Simulation summary

With r2SCAN meta-GGA, we obtain for a phosphorus-on-germanium substitution in ordered Ge0.125Si0.875 in Pmn2_1 (1 in 4) a lattice constant a of 3.868 Å, a lattice constant b of 15.40 Å, a lattice constant c of 5.413 Å, a mean distance from the doped site to its 4 nearest neighbours of 2.330 Å and a change in volume per atom of -1.171 %.
With r2SCAN meta-GGA, we obtain for Fe substituting for Co in Sr3CoPtO6 in R-3c (1 in 4) a lattice constant a of 9.588 Å, a lattice constant c of 11.25 Å and a change in volume per atom of 0.219 %.
Calculations on a gallium-on-indium substitution in La7In in Fm-3m (1 in 4) with r2SCAN meta-GGA yield a lattice constant a of 10.26 Å, a mean distance from the doped site to its 12 nearest neighbours of 3.510 Å and a change in volume per atom of -1.005 %.
Calculations on a zinc-on-aluminum substitution in double perovskite Sr2AlTaO6 in Fm-3m (1 in 4) with r2SCAN meta-GGA yield a lattice constant a of 7.825 Å, a mean distance from the doped site to its 6 nearest neighbours of 1.985 Å and a change in volume per atom of 1.481 %.
With r2SCAN meta-GGA, we obtain for HfCu8In3 in P3m1 a lattice constant a of 4.963 Å and a lattice constant c of 8.187 Å.
Calculations on a chromium-on-platinum substitution in L12 Fe3Pt (1 in 8) with r2SCAN meta-GGA (remark: doubtful) yield a lattice constant a of 3.735 Å, a mean distance from the doped site to its 12 nearest neighbours of 2.624 Å and a change in volume per atom of -0.693 %.
Calculations on an iron-on-germanium substitution in kesterite-type Cu2ZnGeTe4 (1 in 4) with r2SCAN meta-GGA yield a lattice constant a of 6.006 Å, a lattice constant c of 11.98 Å, a mean distance from the doped site to its 4 nearest neighbours of 2.591 Å and a change in volume per atom of -0.679 %.
Calculations on Na2CdSiSe4 in I-4 with DFT (PBEsol) yield a lattice constant a of 6.687 Å, a lattice constant c of 9.795 Å, a density of 3.809 g/cm³, a mean distance to the nearest neighbour of 2.482 Å and a shortest distance between two atoms of 2.280 Å.
With r2SCAN meta-GGA, we obtain for MnRhAsO in P4/nmm a lattice constant a of 3.956 Å and a lattice constant c of 8.921 Å.
With r2SCAN meta-GGA, we obtain for a zirconium-on-tantalum substitution (15-fold site) in Ta7Ir6 in R-3m (1 in 28) a lattice constant a of 5.261 Å, a lattice constant c of 26.80 Å, a mean distance from the doped site to its 15 nearest neighbours of 3.083 Å and a change in volume per atom of 0.410 %.
With r2SCAN meta-GGA, we obtain for a cobalt-on-nickel substitution in Hf3PdNi2Al3 in P-62m (25% Co) a lattice constant a of 6.990 Å, a lattice constant c of 3.413 Å, a mean distance from the doped site to its 9 nearest neighbours of 2.658 Å and a change in volume per atom of -0.362 %.
Calculations on Ti4SiC2Sb in P-6m2 with r2SCAN meta-GGA yield a lattice constant a of 3.142 Å and a lattice constant c of 12.99 Å.